Simulation summary

With DFT (r2SCAN), we obtain for the (21-31) surface of Ga3O3N (P63/m) a surface energy of 1.2 J/m2.
Calculations on a (202̄1)-oriented surface of 4H-AlN with r2SCAN+rVV10 (remark: may be polar) yield a surface energy of 3.3 J/m2.
With DFT (r2SCAN), we obtain for a (0 1 1)-oriented surface of monoclinic FePtSb₆ (C2/m, #12) (treated as non-magnetic) a surface energy of 1.0 J/m2.
Calculations on the (0001) surface of TlLaSn3Se5 (R3m) with DFT (r2SCAN) yield a surface energy of 0.2 J/m2.
Calculations on the (401) surface of K2GeTe4 (Pnma) with DFT (r2SCAN) (remark: may be polar) yield a surface energy of 0.2 J/m2.
With DFT (r2SCAN), we obtain for a (0 2 1)-oriented surface of orthorhombic ScPdZn (Cmcm, #63) a surface energy of 1.5 J/m2.
Calculations on a (0 0 1)-oriented surface of orthorhombic BaNiO₃ (Pnma, #62) (treated as non-magnetic) with DFT (r2SCAN) yield a surface energy of 0.7 J/m2.
With DFT (r2SCAN), we obtain for a (213̄0)-oriented surface of hexagonal CuSCN (P6₃mc, #186) a surface energy of 0.1 J/m2.